First-principles data

VMoN₂ [P3̄m1], (101̄0)-oriented surface, film 9.6 angstroms in thickness by PET-OMAD-S (machine-learned potential) -> surface formation energy 2.0 J m⁻²
InGaNAs [P3m1], (112̄0)-oriented surface, film 5.7 angstroms in thickness by PET-OMAD-S (machine-learned potential) -> surface formation energy 0.7 J m⁻²
bcc Fe [Im3̄m], (111)-oriented surface, film 4.9 angstroms in thickness by EAM (force field) -> surface formation energy 2.0 J m⁻²; vs lab value: Fe (Im-3m): mean surface energy 2.1 J/m² (generally measured just below the melting point)
marcasite-type OsP₂, (010)-oriented surface, film 14.7 angstroms in thickness by WC (remark: doubtful: it includes the strain energy of another functional's geometry) -> surface formation energy 2.1 J m⁻²
LuAgSe2 [P212121], (001) surface, 6.7 Å film by MACE-MPA-0 (machine-learned potential) -> surface formation energy 0.4 J m⁻²
cubic CsO₄Cl, (001)-oriented surface, film 8.1 angstroms in thickness by r²SCAN -> surface formation energy 0.1 J m⁻²
Al₂AsBi [P3m1], (112̄0)-oriented surface, film 6.4 angstroms in thickness by AM05 (remark: doubtful: it includes the strain energy of another functional's geometry) -> surface formation energy 0.5 J m⁻²
Si₂CGe [R3m], (112̄0)-oriented surface, film 3.5 angstroms in thickness by GGA-PBEsol -> surface formation energy 0.9 J m⁻²
Zr3Si2 [P4/mbm], (100) surface, 7.1 Å film by GGA-PBE -> surface formation energy 2.2 J m⁻²
WIrO₄ [P2₁/c], (001)-oriented surface, film 7.8 angstroms in thickness by r²SCAN (remark: doubtful: it includes the strain energy of another functional's geometry) -> surface formation energy 1.5 J m⁻²
HfTiSiGe [Pm], (010)-oriented surface, film 12.9 angstroms in thickness by MACE-MPA-0 (machine-learned potential) -> surface formation energy 1.7 J m⁻²
GaAlAsSb [Cm], (010) surface, 6.3 Å film by PET-OMat-S (machine-learned potential) -> surface formation energy 0.5 J m⁻²